| Crystal | Case | Theory | Remark | Quadrupole coupling C_Q of ¹¹⁵In [MHz] | Field-gradient asymmetry η |
|---|---|---|---|---|---|
| a-In-Zn-O (cation ratio In:Zn = 5:1) | In atom (bonded to 5 O at 2.08 to 2.15 Å), sample 3, generated by quenching, no defect introduced | r2SCAN meta-GGA | such values missed their lab check, which had only other elements; a learned potential made the glass; the sign means little, as η is near 1 | -126 | 1 |
| a-In-Zn-O (cation ratio In:Zn = 2:1) | In atom (with a share of the trapped electrons; neighbours O at 2.15, 2.17, 2.35 and 2.47 Å; nearest metal Zn at 2.82 Å; 6.72 Å from the defect) at interstitial H (charge -1; as a hydroxyl; nearest metals Zn at 2.5 Å, In at 2.5 Å, Zn at 2.5 Å, In at 2.9 Å and Zn at 3.1 Å) | HSE06 on r2SCAN geometries | such values missed their lab check, which had only other elements; a learned potential made the glass; it may ionize in a larger cell; metals trap two of the electrons, and in HSE06 such forms are almost never as stable as charge +1 | -329 | 0.57 |